Computed values

At the r²SCAN+rVV10 level, monoclinic (P21/c) ZrO2 with Y on 6.25% of the cation sites and compensating vacancies on 1.56% of the O sites (clamped to the polar phase's (111) plane at +3% biaxial strain, in its own lowest orientation, one quasi-random Zr30Y2O63 cell) shows an average dynamical charge of Y, Born (transverse) of 3.95 e, an average dynamical charge of Zr, Born (transverse) of 5.28 e and an average dynamical charge of O, Born (transverse) of -2.64 e.